{"compound": "Mn₃As", "space_group": "Cmcm", "method": "DFT-r2SCAN", "density [g/cm³]": 6.51, "energy above competing phases [meV/atom]": -2, "cohesive energy [eV/atom]": 3.41, "states at Fermi level [per eV per atom]": 0.57}
{"compound": "LiNbIrTl", "space_group": "F-43m", "method": "a learned potential, on a structure that the potential relaxed and DFT didn't", "volume by a learned potential, on a structure that it relaxed and DFT didn't [Å³ per atom]": 15.93, "formation energy by a learned potential, on a structure that it relaxed and DFT didn't [eV per atom]": -0.247, "energy above rivals by a learned potential, on a structure that it relaxed and DFT didn't [meV per atom]": 187}
{"compound": "CuAl2-type Mo₂B (112)", "method": "DFT-r2SCAN", "work function [eV]": 3.87}
{"compound": "TiWCl6", "space_group": "P-31m", "method": "r2SCAN+U+rVV10", "computed band gap [eV]": 1.70}
{"compound": "Be₂GeSiN₄", "space_group": "C222₁", "method": "DFT-r2SCAN", "volume [Å³/atom]": 9.1}
{"compound": "Hg₂SbOF₆", "space_group": "Fd3̄m", "method": "r2SCAN+rVV10", "formation energy [eV/atom]": -1.90}
{"compound": "Mn₃Ni₂Rh (101̄2)", "space_group": "P3̄m1", "method": "DFT-r2SCAN", "work function [eV]": 4.40}
{"compound": "Ta5W4B2", "space_group": "P4/mbm", "system": "(112) surface", "method": "DFT-r2SCAN", "surface energy [J/m2]": 3.32}